DFT results

At the HSE06 on r²SCAN geometries level, a Zn atom (bonded to 4 O; 3.49 Å from the defect) at an O vacancy holding two H (charge 0; as two H on metals; the missing O was bonded to 1 In and 3 Zn; nearest metals Zn at 1.8 Å, In at 2.1 Å, Zn at 2.1 Å, Zn at 2.6 Å and Zn at 3.5 Å) in amorphous indium gallium zinc oxide with an atomic ratio of In:Ga:Zn = 1:1:2 (remark: such values missed their lab check; a learned potential made the glass) shows a C_Q(⁶⁷Zn) of -15.2 MHz.
At the HSE06 on r²SCAN geometries level, a Zn atom (bonded to 5 O; to 6 O without the defect; 2.29 Å from the defect) at interstitial H (charge -1; as a hydroxyl; nearest metals Zn at 2.3 Å, Ga at 2.4 Å, Zn at 2.6 Å, Ga at 2.7 Å and Zn at 2.7 Å) in amorphous InGaZnO4 (remark: such values missed their lab check; a learned potential made the glass; the structure isn't a minimum in HSE06; it may ionize in a larger cell; metals trap two of the electrons, and in HSE06 such forms are almost never as stable as charge +1; includes a lasting rearrangement of the glass; the sign means little, as η is near 1) shows a C_Q(⁶⁷Zn) of -23.1 MHz.